Li2VF4 (Imma, orthorhombic) by Slack's formula on r2SCAN+U's elastic constants -> κ_lat at room temperature from Slack's equation 1.88 W m⁻¹ K⁻¹
scheelite YLF by Slack's formula on r2SCAN's elastic constants -> κ_lat at room temperature from Slack's equation 2.4 W m⁻¹ K⁻¹ [measured: thermal conductivity 6 W/(m K) (single crystal)]